Relaxed structures from a DFT study of these cases:
- C on Si's site with added F near the interface of nitrided SiO2 on the polar faces of 4H-SiC
- C on Si's site near the interface of nitrided SiO2 on the polar faces of 4H-SiC

They can include metastable forms and reference structures, such as a clean host or a free molecule. Learned potentials proposed many of the starting structures, and made any amorphous part.

A periodic cell (C84FH3N13O62Si121, net moment 1 μB), relaxed in HSE06:
284
Lattice="11.0972 0 0 -0.4268 11.089 0 -0.4669 -0.38 26.8402" pbc="T T T"
C 7.965 0.658 0.548
C 2.021 2.018 0.727
C 3.277 7.243 0.711
C 0.193 7.892 0.703
C 10.119 2.895 0.821
C 6.324 6.47 0.778
C 1.204 5.013 0.895
N 8.353 8.736 0.906
N 5.384 9.517 0.891
N 10.527 10.918 0.903
N 4.99 1.333 0.955
N 7.089 3.565 1.016
N 4.186 4.238 1.012
N 9.238 5.775 1.046
N 2.439 10.195 0.951
Si 9.706 1.083 1.305
Si 5.011 7.806 1.313
Si 1.981 8.498 1.349
Si 10.027 9.235 1.304
Si 7.082 9.959 1.268
Si 1.565 0.271 1.357
Si 6.665 1.859 1.379
Si 3.746 2.545 1.396
Si 0.756 3.286 1.447
Si 8.032 7.027 1.431
Si 4.121 10.711 1.385
Si 8.772 4.089 1.474
Si 5.833 4.731 1.476
Si 2.935 5.468 1.459
Si -0.173 6.194 1.508
C 1.562 0.319 3.237
C 9.644 1.076 3.192
C 4.975 7.726 3.224
C 1.981 8.442 3.238
C 10.102 9.179 3.209
C 7.101 9.98 3.192
C 6.686 1.815 3.268
C 3.693 2.547 3.291
C 0.739 3.274 3.309
C 8.835 4.039 3.342
C 5.845 4.779 3.343
C 2.869 5.511 3.329
C 7.962 7.005 3.302
C 4.119 10.691 3.27
C -0.13 6.222 3.364
Si 0.261 1.534 3.836
Si 8.811 10.43 3.835
Si 6.255 0.098 3.892
Si 3.26 0.829 3.907
Si 8.387 2.304 3.901
Si 5.399 3.043 3.941
Si 4.571 6.017 3.935
Si 1.581 6.739 3.933
Si 9.674 7.479 3.92
Si 6.682 8.25 3.874
Si 3.692 8.965 3.879
Si 0.699 9.676 3.855
Si 2.435 3.776 3.956
Si 10.562 4.483 3.993
Si 7.552 5.275 3.954
C 0.232 1.476 5.675
C 0.694 9.651 5.735
C 8.794 10.411 5.734
C 6.249 0.108 5.79
C 3.24 0.841 5.804
C 8.389 2.306 5.788
C 5.395 3.053 5.842
C 7.567 5.268 5.833
C 4.571 6.027 5.821
C 1.588 6.757 5.821
C 9.676 7.469 5.801
C 6.678 8.237 5.779
C 3.694 8.98 5.786
C 2.437 3.787 5.853
C 10.617 4.447 5.903
Si 1.509 0.283 6.318
Si 9.639 1.036 6.358
Si 6.686 1.832 6.428
Si 8.866 4.023 6.434
Si 5.85 4.789 6.445
Si 2.864 5.537 6.439
Si -0.116 6.257 6.437
Si 7.968 7.004 6.427
Si 4.979 7.761 6.423
Si 1.989 8.493 6.421
Si 10.085 9.206 6.394
Si 7.094 9.958 6.405
Si 4.11 10.718 6.416
Si 3.682 2.559 6.493
Si 0.824 3.039 6.481
C 1.366 0.435 8.152
C 9.573 1.02 8.233
C 1.146 2.018 8.245
C 6.68 1.878 8.314
C 8.938 4.032 8.3
C 5.872 4.827 8.329
C 2.915 5.659 8.322
C -0.142 6.477 8.31
C 7.977 7.024 8.319
C 4.998 7.81 8.312
C 1.978 8.614 8.319
C 10.045 9.269 8.285
C 7.077 9.982 8.299
C 4.102 10.782 8.31
C 3.649 2.642 8.414
F 0.616 4.181 8.377
Si 10.874 -0.126 8.89
Si 7.922 0.615 8.925
Si 10.204 2.621 8.852
Si 7.184 3.592 8.938
Si 9.302 5.809 8.939
Si 8.373 8.766 8.934
Si 5.385 9.529 8.945
Si 2.357 10.387 8.912
Si 4.979 1.412 8.962
Si 4.158 4.381 8.989
Si 1.242 5.521 9.014
Si 6.274 6.561 8.95
Si 3.309 7.392 8.963
Si 0.254 8.15 8.951
C 2.312 2.383 9.095
C 2.144 2.213 10.592
C 10.146 2.861 10.68
C -0.105 -0.047 10.798
C 8 0.671 10.822
C 5.016 1.417 10.845
C 7.168 3.635 10.829
C 1.2 5.226 10.794
C 9.298 5.841 10.838
C 6.291 6.594 10.844
C 8.419 8.82 10.827
C 5.416 9.535 10.843
C 2.424 10.31 10.825
C 4.182 4.409 10.883
C 3.294 7.351 10.867
C 0.282 8.093 10.86
Si 0.791 3.406 11.084
Si 1.607 0.486 11.418
Si 9.73 1.183 11.417
Si 6.723 1.914 11.439
Si 8.904 4.093 11.409
Si 8.008 7.09 11.432
Si 7.126 10.043 11.447
Si 4.143 10.783 11.448
Si 3.75 2.676 11.466
Si 5.902 4.873 11.486
Si 2.887 5.624 11.524
Si -0.116 6.36 11.513
Si 5.004 7.808 11.498
Si 1.99 8.578 11.472
Si 10.121 9.344 11.468
C 0.781 3.38 12.814
C 9.747 1.221 13.314
C 6.705 1.932 13.305
C 8.936 4.09 13.33
C 8.019 7.107 13.295
C 7.122 10.057 13.331
C 4.146 10.763 13.336
C 1.608 0.485 13.437
C 3.71 2.67 13.363
C 5.936 4.88 13.4
C 2.851 5.565 13.443
C -0.111 6.311 13.446
C 4.986 7.773 13.419
C 1.981 8.549 13.358
C 10.122 9.37 13.375
Si 0.382 1.896 13.844
Si 6.267 0.21 13.932
Si 8.43 2.404 13.912
Si 2.235 3.792 13.865
Si -0.343 4.429 13.854
Si 7.7 5.375 13.911
Si 3.698 9.039 13.921
Si 8.815 10.608 13.932
Si 3.347 0.944 13.979
Si 5.447 3.175 13.988
Si 9.692 7.64 13.953
Si 6.719 8.313 13.965
Si 0.731 9.81 14.041
Si 4.581 6.012 14.067
Si 1.586 6.797 14.082
C 0.751 3.351 15.135
H 6.738 8.307 15.445
O 8.004 5.492 15.521
O 3.497 9.004 15.543
O 3.642 1.017 15.605
O 8.404 2.237 15.551
O 8.557 10.793 15.564
N 6.306 0.458 15.674
N 5.383 3.143 15.747
O 4.575 5.716 15.704
N 9.521 7.833 15.663
N 0.746 9.494 15.791
N 1.652 6.866 15.857
Si 7.927 0.805 16.177
H 0.721 3.322 16.221
Si 5.057 1.505 16.277
Si 2.139 8.511 16.278
Si 9.022 6.368 16.42
Si 5.033 4.528 16.735
O 10.396 5.502 16.683
Si -0.603 8.837 16.681
Si 0.634 6.324 17.172
O 6.159 5.195 17.701
O 8.251 6.8 17.742
O 0.046 7.748 17.709
O 7.915 0.907 17.756
O 3.948 3.965 17.845
O 2.583 8.511 17.808
O 9.792 9.755 17.81
O 4.898 1.545 17.892
Si 6.908 6.369 18.514
O 1.172 5.713 18.597
O 5.984 7.69 18.681
O 0.304 0.697 18.833
Si 4.011 2.615 18.755
O 2.527 2.026 18.98
Si 10.03 10.518 19.209
Si 7.631 0.405 19.255
O 6.049 10.351 19.299
Si 2.478 8.896 19.356
O 2.093 10.464 19.413
Si 1.735 0.78 19.59
Si 5.553 8.853 19.723
O 9.015 -0.211 19.765
O 7.467 5.824 19.919
Si 0.697 6.409 20.026
O 3.964 8.792 19.964
O 7.413 1.741 20.13
O 10.159 6.224 20.126
O 1.443 7.87 20.081
O 4.643 2.805 20.22
O -0.37 9.853 20.551
Si 8.822 5.518 20.749
O 8.932 3.889 20.852
O 6.23 8.464 21.128
O 1.413 0.902 21.186
Si 7.924 2.708 21.335
O 1.204 5.69 21.39
Si 5.139 2.607 21.742
Si 0.212 10.702 21.83
O 6.555 3.379 21.902
O 7.627 10.406 22.15
O 5.448 1.067 22.157
O 8.571 6.108 22.222
O 8.647 1.829 22.49
Si 6.624 9.199 22.492
O 10.53 0.06 22.781
O 3.998 3.099 22.756
O 1.261 9.921 22.787
Si 8.972 0.325 23
Si 1.296 5.766 22.997
O 5.339 9.807 23.248
O 7.344 8.14 23.429
Si 5.288 0.226 23.531
O 1.842 4.346 23.502
Si 7.733 6.589 23.494
O 2.341 6.897 23.47
O 6.401 5.693 23.694
O -0.091 6.08 23.754
O 3.729 0.198 23.862
Si 3.184 3.644 24.028
Si 2.037 10.346 24.151
O 8.606 0.001 24.56
O 4.584 7.299 24.704
O 6.131 0.855 24.781
O 4.189 4.667 24.773
Si 5.289 5.844 24.845
O 8.646 6.52 24.805
Si 2.989 7.506 24.808
O 2.558 9.039 24.919
O 1.517 0.122 25.124
O 2.634 2.53 25.066
Si 10.124 6.015 25.11
O -0.057 2.142 25.234
O 8.265 2.337 25.372
Si 7.588 0.839 25.518
O 9.963 4.44 25.488
Si 1.424 1.637 25.689
Si 9.726 2.882 25.847
O 2.538 6.691 26.144
O 6.092 5.83 26.238
O -0.296 7.087 26.153
H 0.776 4.651 26.646

A periodic cell (C84FH3N13O62Si121, net moment 1 μB), relaxed in HSE06:
284
Lattice="11.0972 0 0 -0.4268 11.089 0 -0.4669 -0.38 26.8402" pbc="T T T"
C 8.031 0.711 0.566
C 2.069 2.071 0.73
C 3.323 7.314 0.692
C 0.237 7.953 0.712
C 10.167 2.948 0.828
C 6.375 6.538 0.759
N 5.054 1.391 0.938
C 1.251 5.069 0.884
N 8.416 8.802 0.923
N 5.446 9.587 0.891
N 10.584 10.98 0.936
N 7.146 3.623 1.002
N 4.239 4.302 0.981
N 9.288 5.832 1.044
N 2.487 10.267 0.969
Si 9.772 1.144 1.343
Si 5.064 7.876 1.297
Si 10.086 9.299 1.337
Si 7.144 10.023 1.283
Si 1.615 0.339 1.391
Si 6.728 1.914 1.369
Si 3.806 2.603 1.367
Si 0.804 3.341 1.447
Si 5.888 4.797 1.444
Si 2.988 5.541 1.418
Si 8.087 7.09 1.426
Si 2.026 8.568 1.353
Si 4.178 10.777 1.385
Si 8.824 4.146 1.474
Si -0.122 6.253 1.505
C 9.73 1.146 3.25
C 5.032 7.801 3.206
C 10.168 9.25 3.249
C 7.168 10.047 3.208
C 1.615 0.399 3.28
C 6.758 1.867 3.253
C 3.765 2.609 3.252
C 0.798 3.341 3.309
C 8.889 4.097 3.344
C 5.906 4.854 3.303
C 2.93 5.605 3.273
C 8.021 7.073 3.298
C 2.023 8.522 3.251
C 4.175 10.756 3.27
C -0.079 6.285 3.356
Si 6.309 0.156 3.894
Si 3.32 0.896 3.909
Si 0.347 1.623 3.929
Si 8.448 2.361 3.915
Si 5.481 3.113 3.882
Si 2.514 3.869 3.869
Si 7.607 5.343 3.935
Si 4.63 6.091 3.895
Si 1.63 6.807 3.917
Si 9.734 7.542 3.935
Si 6.738 8.314 3.872
Si 3.742 9.027 3.876
Si 0.76 9.766 3.915
Si 8.876 10.497 3.873
Si 10.618 4.55 3.989
C 2.565 3.904 5.702
C 6.293 0.152 5.794
C 3.314 0.922 5.808
C 0.341 1.615 5.835
C 8.44 2.349 5.807
C 5.507 3.126 5.755
C 7.616 5.336 5.81
C 4.639 6.104 5.775
C 1.625 6.812 5.802
C 9.738 7.526 5.821
C 6.733 8.297 5.777
C 3.732 9.028 5.782
C 0.76 9.772 5.827
C 8.866 10.484 5.778
C 10.664 4.506 5.893
Si 3.802 2.673 6.338
Si 9.709 1.115 6.414
Si 6.721 1.875 6.415
Si 8.875 4.074 6.428
Si 5.897 4.855 6.405
Si 2.94 5.613 6.381
Si -0.073 6.268 6.435
Si 8.019 7.059 6.425
Si 5.027 7.817 6.415
Si 2.029 8.531 6.434
Si 10.146 9.257 6.433
Si 7.145 10.01 6.41
Si 4.145 10.756 6.417
Si 1.614 0.414 6.483
Si 1.018 3.253 6.495
C 3.648 2.817 8.174
C 9.585 1.049 8.296
C 6.599 1.882 8.305
C 2.06 2.964 8.262
F -0.13 3.383 8.272
C 8.656 4.089 8.3
C 5.834 4.892 8.291
C 2.956 5.679 8.255
C -0.075 6.192 8.309
C 8 7.045 8.318
C 5 7.823 8.307
C 1.986 8.532 8.329
C 10.111 9.229 8.323
C 7.089 9.982 8.303
C 4.079 10.758 8.311
C 1.538 0.441 8.409
Si 7.869 0.598 8.938
Si 4.84 1.43 8.899
Si 7 3.622 8.935
Si 4.16 4.431 8.908
Si 1.384 5.003 8.887
Si 9.263 5.766 8.939
Si 6.275 6.583 8.939
Si 3.299 7.342 8.949
Si 8.395 8.766 8.944
Si 5.381 9.526 8.944
Si 10.924 -0.127 8.973
Si 9.671 2.733 8.97
Si 0.291 7.964 8.955
Si 2.38 10.247 8.979
C 1.731 1.783 9.103
C 1.919 1.964 10.6
C 9.98 2.798 10.738
C 1.147 5.052 10.725
C 7.91 0.616 10.832
C 4.913 1.359 10.795
C 7.065 3.589 10.828
C 4.1 4.322 10.819
C 9.235 5.774 10.838
C 6.237 6.538 10.835
C 8.366 8.76 10.837
C 5.361 9.478 10.843
C -0.185 -0.135 10.863
C 3.244 7.256 10.856
C 0.243 7.985 10.86
C 2.372 10.2 10.879
Si 0.671 3.274 11.081
Si 6.618 1.863 11.424
Si 3.615 2.578 11.376
Si 7.95 7.027 11.435
Si 4.082 10.718 11.449
Si 1.518 0.344 11.51
Si 9.632 1.099 11.46
Si 8.787 4.053 11.454
Si 5.806 4.816 11.472
Si 2.811 5.518 11.477
Si -0.148 6.239 11.466
Si 4.944 7.742 11.489
Si 1.945 8.468 11.487
Si 10.067 9.242 11.481
Si 7.063 9.979 11.456
C 0.681 3.279 12.812
C 9.662 1.141 13.344
C 6.616 1.867 13.293
C 3.614 2.589 13.307
C 7.954 7.035 13.299
C 7.055 9.988 13.339
C 4.084 10.697 13.338
C 8.844 4.026 13.356
C 5.851 4.818 13.384
C 2.778 5.477 13.412
C -0.167 6.217 13.422
C 4.921 7.705 13.409
C 1.92 8.457 13.369
C 10.062 9.282 13.388
C 1.534 0.389 13.483
Si 2.152 3.707 13.835
Si 6.198 0.144 13.935
Si 0.301 1.811 13.868
Si 8.34 2.334 13.919
Si 10.677 4.348 13.854
Si 7.613 5.311 13.924
Si 3.635 8.966 13.918
Si 8.747 10.522 13.95
Si 3.278 0.874 13.975
Si 5.35 3.111 13.957
Si 4.502 5.945 14.048
Si 9.636 7.55 13.951
Si 6.652 8.241 13.966
Si 1.522 6.704 14.074
Si 0.669 9.713 14.064
C 0.684 3.276 15.133
H 6.67 8.234 15.446
O 7.923 5.431 15.534
O 3.443 8.928 15.54
O 3.584 0.972 15.597
O 8.322 2.169 15.555
O 8.488 10.712 15.581
N 6.241 0.399 15.675
N 5.303 3.098 15.72
O 4.507 5.67 15.689
N 9.476 7.745 15.664
N 0.696 9.403 15.807
N 1.595 6.773 15.852
Si 7.861 0.733 16.183
H 0.67 3.259 16.22
Si 4.999 1.461 16.266
Si 2.092 8.417 16.277
Si 8.962 6.291 16.427
Si 4.974 4.488 16.721
O 10.334 5.417 16.695
Si 10.446 8.748 16.692
Si 0.581 6.234 17.174
O 6.093 5.164 17.697
O 8.2 6.743 17.746
O -0.001 7.659 17.715
O 7.863 0.849 17.76
O 3.898 3.925 17.838
O 2.549 8.42 17.803
O 9.757 9.673 17.824
O 4.861 1.509 17.882
Si 6.855 6.323 18.523
O 1.137 5.643 18.602
Si 3.97 2.576 18.745
O 5.948 7.653 18.709
O 0.26 0.641 18.811
O 2.485 1.982 18.944
Si 9.997 10.46 19.21
Si 7.597 0.361 19.264
Si 2.441 8.846 19.34
O 6.005 10.319 19.318
O 2.052 10.414 19.367
Si 1.699 0.733 19.552
Si 5.512 8.821 19.744
O 8.98 -0.269 19.761
O 7.427 5.782 19.927
Si 0.665 6.366 20.02
O 3.92 8.757 19.967
O 7.4 1.707 20.128
O 10.128 6.192 20.11
O 1.403 7.83 20.072
O 4.598 2.758 20.214
O -0.391 9.825 20.562
Si 8.796 5.491 20.742
O 8.92 3.864 20.84
O 1.4 0.878 21.149
O 6.181 8.457 21.158
Si 7.905 2.69 21.322
O 1.176 5.67 21.396
Si 5.122 2.604 21.733
Si 0.203 10.694 21.823
O 6.537 3.384 21.862
O 5.456 1.078 22.18
O 8.576 6.096 22.215
O 7.619 10.401 22.153
O 8.623 1.825 22.49
Si 6.613 9.2 22.508
O 3.994 3.125 22.747
O 10.524 0.068 22.769
O 1.267 9.947 22.791
Si 8.966 0.325 22.997
Si 1.3 5.788 22.999
O 5.35 9.824 23.288
O 2.35 6.928 23.445
O 7.355 8.139 23.424
O 1.854 4.38 23.528
Si 7.751 6.591 23.49
Si 5.307 0.248 23.561
O 6.422 5.691 23.686
O -0.075 6.123 23.766
O 3.744 0.231 23.881
Si 3.202 3.673 24.032
Si 2.048 10.379 24.151
O 8.623 0.01 24.563
O 4.601 7.322 24.659
O 6.163 0.879 24.805
O 4.214 4.691 24.774
Si 5.309 5.872 24.831
O 8.662 6.541 24.803
Si 3.008 7.539 24.778
O 2.578 9.07 24.907
O 1.53 0.152 25.128
O 2.666 2.553 25.069
Si 10.144 6.057 25.123
O -0.023 2.181 25.236
O 8.31 2.361 25.37
Si 7.631 0.868 25.529
O 9.995 4.479 25.496
Si 1.453 1.668 25.694
Si 9.763 2.919 25.851
O 2.567 6.748 26.13
O 6.126 5.901 26.216
O -0.285 7.146 26.16
H 0.803 4.692 26.635

A periodic cell (C84FH3N13O62Si121, charge -1), relaxed in HSE06:
284
Lattice="11.0972 0 0 -0.4268 11.089 0 -0.4669 -0.38 26.8402" pbc="T T T"
C 7.994 0.692 0.552
C 2.03 2.057 0.723
C 3.289 7.292 0.71
C 0.206 7.939 0.709
C 10.125 2.932 0.812
C 6.339 6.516 0.769
N 5.009 1.374 0.937
C 1.213 5.056 0.882
N 8.38 8.78 0.917
N 5.41 9.566 0.882
N 10.546 10.963 0.92
N 7.1 3.605 0.989
N 4.196 4.283 0.991
N 9.25 5.818 1.034
N 2.452 10.246 0.961
Si 9.731 1.126 1.331
Si 5.03 7.856 1.308
Si 10.05 9.282 1.331
Si 7.107 10.001 1.28
Si 1.579 0.32 1.383
Si 6.687 1.895 1.364
Si 3.762 2.586 1.385
Si 0.759 3.327 1.437
Si 2.946 5.515 1.448
Si 8.049 7.071 1.434
Si 1.993 8.549 1.363
Si 4.143 10.757 1.387
Si 8.777 4.13 1.463
Si 5.845 4.774 1.462
Si -0.16 6.242 1.502
C 9.684 1.126 3.229
C 6.721 1.842 3.237
C 4.996 7.778 3.204
C 10.132 9.235 3.239
C 7.133 10.023 3.201
C 1.579 0.379 3.264
C 3.71 2.587 3.265
C 0.735 3.324 3.287
C 8.836 4.081 3.324
C 5.859 4.822 3.318
C 2.881 5.566 3.306
C -0.119 6.279 3.348
C 7.982 7.051 3.301
C 1.99 8.501 3.255
C 4.144 10.732 3.265
Si 6.28 0.135 3.893
Si 3.287 0.869 3.909
Si 0.3 1.602 3.9
Si 8.407 2.345 3.907
Si 5.434 3.068 3.903
Si 2.437 3.822 3.912
Si 7.558 5.321 3.949
Si 4.588 6.071 3.915
Si 1.592 6.788 3.934
Si 9.692 7.534 3.934
Si 6.7 8.293 3.879
Si 3.713 9.005 3.883
Si 0.727 9.75 3.909
Si 8.839 10.482 3.866
Si 10.555 4.547 3.955
C 6.281 0.121 5.79
C 3.285 0.862 5.789
C 0.292 1.599 5.787
C 8.418 2.341 5.797
C 5.467 3.028 5.751
C 2.379 3.822 5.753
C 10.557 4.553 5.843
C 7.57 5.321 5.821
C 4.595 6.11 5.769
C 1.58 6.809 5.814
C 9.694 7.538 5.816
C 6.704 8.282 5.783
C 3.712 9.011 5.785
C 0.731 9.765 5.816
C 8.837 10.475 5.767
Si 1.593 0.414 6.445
Si 9.689 1.104 6.402
Si 6.707 1.845 6.415
Si 3.681 2.591 6.45
Si 0.75 3.303 6.444
Si 8.837 4.077 6.423
Si 5.853 4.809 6.446
Si 2.87 5.57 6.428
Si -0.122 6.298 6.427
Si 7.982 7.046 6.432
Si 4.998 7.791 6.422
Si 2.009 8.528 6.437
Si 10.124 9.264 6.426
Si 7.131 9.992 6.414
Si 4.139 10.733 6.417
F 4.17 4.251 7.133
C 9.671 1.102 8.279
C 6.659 1.877 8.313
C 8.871 4.072 8.294
C -0.129 6.289 8.303
C 7.997 7.062 8.325
C 4.995 7.778 8.321
C 1.995 8.568 8.333
C 10.144 9.286 8.317
C 7.126 9.998 8.308
C 4.143 10.717 8.314
C 1.621 0.561 8.364
C 3.483 2.471 8.415
C 0.876 3.196 8.362
C 5.931 4.841 8.393
C 2.825 5.646 8.351
Si -0.1 -0.059 8.944
Si 7.958 0.639 8.934
C 2.029 2.049 8.913
Si 10.141 2.81 8.873
Si 1.181 5.071 8.915
Si 9.272 5.803 8.936
Si 8.426 8.79 8.942
Si 5.419 9.492 8.946
Si 4.924 1.358 8.953
Si 7.156 3.594 8.958
Si 4.099 4.319 8.966
Si 6.289 6.557 8.968
Si 3.275 7.322 8.976
Si 0.3 8.024 8.955
Si 2.425 10.298 8.961
C 2.016 2.084 10.544
C 10.074 2.835 10.718
C -0.121 -0.091 10.842
C 7.98 0.637 10.832
C 4.987 1.365 10.843
C 7.139 3.594 10.85
C 1.157 5.117 10.77
C 9.268 5.805 10.839
C 8.414 8.787 10.837
C 4.14 4.345 10.88
C 6.275 6.562 10.862
C 3.278 7.29 10.882
C 0.278 8.025 10.864
C 5.411 9.491 10.85
C 2.422 10.242 10.868
Si 0.735 3.328 11.089
Si 1.585 0.421 11.445
Si 9.7 1.149 11.433
Si 6.692 1.875 11.44
Si 3.679 2.606 11.399
Si 8.862 4.064 11.433
Si 7.989 7.054 11.438
Si 7.115 10.005 11.45
Si 5.86 4.829 11.475
Si 2.84 5.551 11.493
Si -0.123 6.282 11.484
Si 4.984 7.762 11.502
Si 1.982 8.509 11.488
Si 10.115 9.288 11.471
Si 4.137 10.732 11.462
C 0.758 3.301 12.823
C 9.722 1.172 13.333
C 6.679 1.885 13.31
C 3.673 2.606 13.331
C 8.001 7.062 13.304
C 7.106 10.012 13.339
C 8.909 4.05 13.351
C 5.907 4.835 13.396
C 2.822 5.506 13.434
C -0.127 6.251 13.438
C 4.967 7.727 13.426
C 1.964 8.49 13.376
C 10.108 9.316 13.384
C 4.133 10.712 13.352
C 1.59 0.426 13.458
Si 6.25 0.164 13.938
Si 0.36 1.837 13.865
Si 8.404 2.361 13.918
Si 2.213 3.732 13.855
Si -0.36 4.371 13.852
Si 7.669 5.332 13.917
Si 9.679 7.583 13.95
Si 3.681 8.987 13.929
Si 8.798 10.558 13.938
Si 3.328 0.893 13.98
Si 5.409 3.128 13.964
Si 6.7 8.267 13.969
Si 0.715 9.753 14.049
Si 4.552 5.964 14.052
Si 1.564 6.735 14.079
C 0.734 3.301 15.144
H 6.722 8.268 15.45
O 7.969 5.453 15.533
O 3.626 0.977 15.609
O 8.38 2.196 15.56
O 3.482 8.952 15.554
O 8.54 10.744 15.575
N 6.289 0.417 15.684
N 5.349 3.108 15.732
O 4.549 5.685 15.698
N 9.513 7.779 15.666
N 0.73 9.445 15.804
N 1.626 6.811 15.863
Si 7.911 0.761 16.178
H 0.707 3.284 16.231
Si 5.041 1.471 16.271
Si 2.121 8.455 16.276
Si 8.998 6.323 16.422
Si 5.009 4.497 16.72
O 10.367 5.452 16.707
Si -0.618 8.785 16.685
Si 0.611 6.275 17.177
O 6.128 5.168 17.702
O 8.228 6.768 17.744
O 0.027 7.7 17.721
O 7.908 0.873 17.759
O 3.928 3.939 17.839
O 2.567 8.463 17.81
O 9.777 9.704 17.819
O 4.89 1.52 17.89
Si 6.882 6.34 18.51
O 1.156 5.676 18.609
Si 3.997 2.59 18.744
O 5.966 7.666 18.689
O 0.286 0.663 18.819
O 2.511 1.999 18.961
Si 10.016 10.483 19.206
Si 7.622 0.381 19.256
Si 2.462 8.869 19.349
O 6.035 10.332 19.305
O 2.079 10.437 19.4
Si 1.72 0.754 19.569
Si 5.536 8.834 19.726
O 9.004 -0.241 19.768
O 7.444 5.804 19.922
Si 0.679 6.391 20.025
O 3.947 8.774 19.965
O 7.408 1.722 20.127
O 10.14 6.213 20.122
O 1.428 7.851 20.085
O 4.619 2.782 20.216
O -0.377 9.835 20.555
Si 8.804 5.508 20.745
O 8.923 3.879 20.845
O 6.211 8.458 21.136
O 1.402 0.893 21.164
Si 7.913 2.699 21.325
O 1.181 5.684 21.398
Si 5.126 2.609 21.736
Si 0.205 10.699 21.824
O 6.544 3.382 21.879
O 7.614 10.41 22.149
O 5.447 1.076 22.167
O 8.564 6.104 22.218
O 8.636 1.829 22.485
Si 6.613 9.202 22.494
O 3.992 3.119 22.749
O 10.521 0.061 22.768
O 1.262 9.938 22.787
Si 8.964 0.327 22.998
Si 1.288 5.785 23.004
O 5.332 9.815 23.253
O 7.345 8.146 23.422
Si 5.293 0.237 23.544
O 1.844 4.371 23.515
Si 7.734 6.595 23.492
O 2.331 6.924 23.462
O 6.401 5.7 23.687
O -0.094 6.107 23.763
O 3.732 0.22 23.867
Si 3.187 3.663 24.031
Si 2.036 10.371 24.152
O 8.613 0.004 24.558
O 4.581 7.316 24.671
O 6.147 0.86 24.787
O 4.196 4.685 24.77
Si 5.291 5.867 24.84
O 8.645 6.54 24.802
Si 2.988 7.531 24.799
O 2.563 9.065 24.913
O 1.512 0.148 25.116
O 2.642 2.544 25.06
Si 10.124 6.045 25.123
O -0.049 2.172 25.225
O 8.281 2.349 25.351
Si 7.609 0.853 25.526
O 9.963 4.466 25.481
Si 1.427 1.661 25.693
Si 9.732 2.906 25.843
O 2.544 6.731 26.141
O 6.101 5.883 26.224
O -0.302 7.135 26.152
H 0.782 4.691 26.634
